| Compound | Space group | System | Theory | Theoretical band gap [eV] | observed |
|---|---|---|---|---|---|
| TaWRu3 | Cmcm, #63 | - | r2SCAN+SOC | 0.00 | - |
| RbInBr3 | Imm2 | - | DD-RSH-CAM | 5.19 | - |
| Ga4In | C2/m, #12 | - | WC | 0.00 | - |
| BeZn2S3 | Imm2, #44 | under 6 GPa pressure | DD-PBE0 | 4.27 | - |
| BeHgCdTe3 | Imm2, #44 | in the unit cell of BeHgZnTe3 | HSE06 hybrid DFT | 1.63 | - |
| Au5Cu | Pmmm, #47 | - | DFT (PBEsol) | 0.00 | - |
| YRu2P2 | Fmmm | - | HSE06 hybrid DFT | 0.00 | - |
| Pt8Pd2ZnHg | I4/mmm, #139 | - | vdW-DF2 | 0.00 | - |
| K2HgSiS2Se2 | C2, #5 | - | DD-RSH-CAM+SOC | 2.52 | - |
| Y2RuZn2 | I4/mmm, #139 | - | r2SCAN meta-GGA | 0.00 | - |
| copper(I) cyanide | P6mm, #183 | - | r2SCAN meta-GGA | 1.07 | - |
| RbKAuAs | Ama2, #40 | under 6 GPa pressure | DFT-LDA | 0.79 | - |
| Co2LiSn | Fm-3m, #225 | - | HSE06 hybrid DFT | 0.00 | - |
| Ga3NPSb | P1, #1 | - | optB88-vdW | 0.00 | - |
| Ba2TiTaO6 | Fm-3m, #225 | - | HSE06 hybrid DFT | 0.00 | - |
| 2H-silicon carbide | - | uniaxial strain ∥ [1-100]: +0.8% | HSE06 hybrid DFT | 3.24 | unstrained SiC (2H, P63mc): band gap 3.3 eV |